Simulation summary

Formula, Space group, Case, Method, Remark, Result
wurtzite zinc(II) oxide, -, "zinc-site vacancy, charge -2, atom: O with 3 Zn at 1.88 to 1.89 Å, 2.2 Å from the defect", r²SCAN, -, Bader charge of O (ground state) -1.24 e; change in the Bader charge of O (from the perfect crystal) 0.03 e
"hydroxyl-terminated monoclinic HfO₂ (1̄11) (terminal OH: 2.3 nm⁻², bridging OH: 2.3 nm⁻², H₂O: 2.3 nm⁻²)", -, surface O atom (bonded to H and 2 Hf; donating an H bond to O; 1.0 Å below the surface's top heavy atom; one of 3 alike), r²SCAN on r²SCAN+rVV10 geometries, -, "Bader charge of O (ground state) -1.34 e; Bader charge of O (with the core hole, counting its charge) -0.87 e"
monoclinic HfO2(010) between TiN(001) electrodes with 7.5 more O per nm², -, O atom (bonded to 4 Hf at 2.13 to 2.37 Å; 2.0 Å from the defect's centre; 4.5 Å into the monoclinic HfO2(010) from the electrode's outer plane) at an O vacancy (4.4 Å into the monoclinic HfO2(010) from the electrode's outer plane) in a stack, r²SCAN, one small model of the interface, Bader charge of O (ground state) -1.42 e; gain of electrons on the atom with a core hole (in the bands within about 1 eV of the Fermi level) 0.00
amorphous Al2O3 with 7.2 OH per nm², -, "O atom (bonded to C, and to Al of the surface; accepting an H bond from O) of intact adsorbed acetylacetone (enol), coverage 0.90 per nm²", r²SCAN on r²SCAN+rVV10 geometries, "one small patch, and a learned potential made the glass; the surface is metastable, as it has a lower form", "Bader charge of O (ground state) -1.30 e; Bader charge of O (with the core hole, counting its charge) -0.78 e; adsorbate's gain of Bader electrons with the core hole (which overstates the charge transfer) 0.12"
"bare, unpassivated (100) MgO", -, "O atom (bonded to C; O-C 1.14 Å; one of 2 alike) of intact adsorbed W(CO)6, 0.71 nm⁻² coverage", r²SCAN on r²SCAN+rVV10 geometries, -, "Bader charge of O (ground state) -1.14 e; Bader charge of O (with the core hole, counting its charge) -0.68 e; adsorbate's gain of Bader electrons with the core hole (which overstates the charge transfer) 0.15"
beta-Ga2O3, C2/m, "As on O's site, charge -1, on the O site with 3 Ga at 1.84 to 1.94 Å", r²SCAN, -, Bader charge of O (mean over 3 atoms 3.2 Å from the defect's centre) -1.31 e; Bader charge of Ga (one atom 3.2 Å from the defect's centre) 1.99 e; Bader charge of O (one atom 3.3 Å from the defect's centre) -1.29 e; Bader charge of O (one atom 3.4 Å from the defect's centre) -1.31 e; Bader charge of O (mean over 2 atoms 4.8 Å from the defect's centre) -1.30 e
clean (100) surface of silicon with p(2×2) ordering of buckled dimers, -, "O atom (bonded to C, and to Si of the surface) of intact adsorbed HCOOH, 0.85 nm⁻² coverage", r²SCAN on r²SCAN+rVV10 geometries, "at best metastable, as a reacted form is lower", "Bader charge of O (ground state) -1.32 e; Bader charge of O (with the core hole, counting its charge) -0.79 e; adsorbate's gain of Bader electrons with the core hole (which overstates the charge transfer) 0.37"
am-InGaZnO₄ with a surface OH concentration of 6.9 per nm², -, "surface O atom (bonded to H and In, and to Al of the adsorbate; donating an H bond to O; 0.2 Å above the adsorbate-free surface's top heavy atom) beside reacted AlMe3 (split into C2H6Al (on O) and CH3 (on Ga)), 0.86 nm⁻² coverage", r²SCAN on r²SCAN+rVV10 geometries, "one small patch, and a learned potential made the glass; the surface is metastable, as it has a lower form; other products may be lower", "Bader charge of O (ground state) -1.42 e; Bader charge of O (with the core hole, counting its charge) -0.87 e"